Formula & Case & Functional & Remark & Result \\
\hline
gas-phase dissociative ionization e⁻ + HfCpH3 → HfH3 + Cp⁺ + 2 e⁻ & - & PBE0-D3(BJ)//ωB97X-D3(BJ) & not checked against measurements & thermochemical reaction threshold ΔE(0 K) 13.12 eV \\
O-vacancy defect near the interface of an amorphous Al2O3 film on amorphous In3GaZn2O8 & 0.4 Å into the amorphous Al2O3 from interface 2, total charge +2, reaction: H in the O vacancy + H on a nearby anion → the vacancy + H2 & HISS + transition-state theory with a kT/h prefactor & one path at one site in one model; not checked against measurements & log10 k_f (k_f in s⁻¹, ZPE-corrected) at 125 °C 4.2; log10 k_f (k_f in s⁻¹, ZPE-corrected) at 400 °C 8.0; log10 k_r (s⁻¹, ZPE-corrected, T = 125 °C) 8.4; log10 k_r (s⁻¹, ZPE-corrected, T = 400 °C) 10.5 \\
GaMe3 adsorbed on Ge(100)-(2×1), with one Cl on each dimer atom & coverage 0.78 per nm², reacted: split into GaC2H6Cl (with Cl from the surface, unbound) and CH3 (on Ge), 1 Ga-C bond opened & ωB97M-V//r2SCAN+rVV10 & not checked against measurements; other products may be lower & reaction energy for chemisorption from the gas, with reaction at the surface (negative = exothermic) -1.67 eV \\
O2 adsorbed on TiN(111), with a full layer of NH in the places of the next N & coverage 1.08 per nm², intact & r2SCAN+rVV10 & an idealized termination; a bond of the surface opens & deformation energy of the surface 3.26 eV; distortion energy of the adsorbate, E_dist,ads 1.54 eV; interaction energy of the strained adsorbate and surface in the distortion/interaction analysis -6.65 eV; nonlocal dispersion component of E_ads 0.00 eV; change in vibrational zero-point energy (ZPE) due to adsorption 0.04 eV; highest adsorbate harmonic frequency 933 1/cm \\